- Si(001)/SiO2 interface, Si dangling bond (backed by three Si, a model of the Pb1 centre) with added OH near the interface, in the silicon, 0.7 Å away from interface 2: HISS (remark: one site in one model; the site was built around H, so may be tight; a lower structure may be missing; not checked against measurements) binding energy (positive if bound) relative to a free OH radical, charge 0 before and after 4.71 eV, binding energy (positive if bound) relative to a free OH radical (Fermi level at the VBM of Si) 4.71 eV, binding energy (positive if bound) relative to a free OH radical (Fermi level at mid-gap of Si) 4.71 eV, binding energy (positive if bound) relative to a free OH radical (Fermi level at the CBM of Si) 4.58 eV
- a Ge dangling bond (backed by two Ge and one O) with added OH near the interface of HfO2 on Ge(001), 0.3 Å into the Ge from interface 2, the lower (001) face of Ge against HfO2: hybrid DFT (HSE06) (remark: one site in one model; the site was built around H, so may be tight; a lower structure may be missing; the passivant also bonds to other atoms; includes a wider rearrangement of the stack; not checked against measurements) binding energy (positive if bound) relative to a free OH radical, charge 0 before and after 3.94 eV, binding energy (positive if bound) relative to a free OH radical (Fermi level at the VBM of Ge) 3.94 eV, binding energy (positive if bound) relative to a free OH radical (Fermi level at mid-gap of Ge) 3.63 eV, binding energy (positive if bound) relative to a free OH radical (Fermi level at the CBM of Ge) 3.30 eV
- Si(001)/Si4O5N2 interface, Si dangling bond (backed by three Si, a centre of the Pb family) with added OH near the interface, in the silicon, 0.9 Å away from interface 1: hybrid DFT (HSE06) (remark: one site in one model; the site was built around H, so may be tight; a lower structure may be missing; not checked against measurements) binding energy (positive if bound) relative to a free OH radical, charge 0 before and after 3.79 eV, binding energy (positive if bound) relative to a free OH radical (Fermi level at the VBM of Si) 3.79 eV, binding energy (positive if bound) relative to a free OH radical (Fermi level at mid-gap of Si) 3.79 eV, binding energy (positive if bound) relative to a free OH radical (Fermi level at the CBM of Si) 3.74 eV